DFT results

Rb2PbLa6SnTe6 (Fm-3m) was studied in r2SCAN+rVV10, where its density equals 5.99 g/cm^3, its ΔE vs. competing phases equals 76 meV atom⁻¹, its cohesive energy (E_coh) equals 4.54 eV/atom and its Fermi-level density of states equals 0.05 per eV per atom.
Within r2SCAN+rVV10, Co2BPSe6 (Pmn21) is found to have a ΔH_f of -0.1 eV/atom.
Within r2SCAN+rVV10, CoFeSe3 (C2/m) is found to have a volume per atom of 19 A^3/atom.
Within r²SCAN, Y5C (R-3m) is found to have a ΔH_f of -0.2 eV/atom.